LDA+U run on PdNb2O6 (space group C2/m), on the lattice of CuNb2O6 (remark: doubtful: the gap is so narrow that the bands may be crossed or inverted) finished: calculated smallest direct gap = 0.203 eV